Simulation summary

Crystal & Space group & System & Theory & Result \\
\hline
CrInO$_2$ & R-3m & under biaxial strain of +0.5% in the (11-20) plane & MACE-MPA-0 (machine-learned potential) & lowest optical phonon frequency at Γ (imaginary shown as negative) -39.56 cm^-1 \\
Ba$_2$Br$_6$KNa & R3 & - & DD-PBE0+SOC & computed lowest direct band-gap energy E$_{dir}$ 7.219 eV \\